DFT results

TASK predicts that an O vacancy with added NH near the interface of monoclinic HfO2(001) on amorphous SiO2 (2.0 Å into the amorphous SiO2 from interface 1) (remark: one site in one model; shallow levels aren't counted; includes a wider rearrangement of the stack; a more oxidized form may be more stable) has a stable charge state with the Fermi level at the VBM of monoclinic HfO2 of 4 e and a stable charge with the Fermi level at the CBM of monoclinic HfO2 of 0.00 e.